DFT results

Crystal  Case  Method  Remark  Transition level above valence band of amorphous InGaZnO4 (+1/0) [eV]
interstitial H near the a-Al2O3/a-InGaZnO4 interface  0.1 Å into the amorphous Al2O3 from interface 2, bonded to 1 O at charge +1, bonded to 1 Ga at charge -1  HISS  one site in one model; one charge is only metastable; the H stays a proton, with its electrons on the stack's own atoms; its depth differs with its charge; the same calculation in HSE06 missed its lab check  5.90